Q: What does ωB97X-D3(BJ) give for the gas-phase proton-transfer reaction TaF5 + CH3SH → Ta(CH3S)F4 + HF?
A: The Ta-S distance (new bond in the first product) is 2.34 Å, the Ta-S Mayer bond order (new bond in the first product) is 1.27, the Hirshfeld charge on the Ta in the first product is 0.88 e, the H-F distance (new bond in the second product) is 0.93 Å and the H-F Mayer bond order (new bond in the second product) is 0.97.